Simulation summary

crystal; space group; method; mean atomic volume [A^3/atom]
TiMo7; P4/mmm, tetragonal; HISS+SOC; 15